Calculated properties

r²SCAN+rVV10 gives the band of the Si-O stretch of OH bonded to Si (mixed with the motion of the slab's own bonds; the lower in wavenumber of 2 such; one mode per cell) at the reacting site before the step O-H* + Si(nPr)Cl3 → O-Si(nPr)Cl2* + HCl on amorphous SiO$_2$ slab bearing 4.1 OH per square nanometer of surface (supercell cross-section 1.5 nm²) (remark: one small patch, and a learned potential made the glass) a mean length of the stretching bonds of 1.633 Å and a Cartesian force constant between the bond's two atoms (along the bond) of 25.9 eV/Å².
DFT (PBEsol) gives the band of the Si-Si stretch of Si bonded to three C and Si (mixed with the motion of the slab's own bonds; one mode per cell) at the reacting site after the step Si-H* + SiMe3(NMe2) → Si-SiMe3* + HNMe2 on Si(100)-(2×1)-H phase with all dimers doubly occupied as H–Si–Si–H (supercell cross-section 1.2 nm²) (remark: the product may have lower forms) a mean length of the stretching bonds of 2.382 Å.
DFT (PBEsol) predicts that the band of the antisymmetric Si-N stretch of NH bonded to two Si (mixed with the rock of NH2 bonded to Si; one mode per cell) at the reacting site after the step N-H* + Hf(NEtMe)4 → N-Hf(NEtMe)3* + HNEtMe on β-Si3N4(0001) with 6.0 NH2 and 6.0 NH per nm² (1.5 nm² cell) (remark: the product may have lower forms) has a mean length of the stretching bonds of 1.713 Å.
r²SCAN+rVV10 gives the band of the O-H stretch of OH bonded to two Hf (one mode per cell) at the reacting site before the step O-H* + SiMe3(NMe2) → O-SiMe3* + HNMe2 on hydroxylated monoclinic HfO2(001), with 7.6 bridging OH per nm² (1.1 nm² cell) a mean length of the stretching bonds of 0.961 Å and a Cartesian force constant between the bond's two atoms (along the bond) of 49.6 eV/Å².